Calculated properties

* Zr6PtAl2 in P-62m: vdW-DF-cx electronic density of states near the Fermi level (within about 0.2 eV) 1.101 states/eV per atom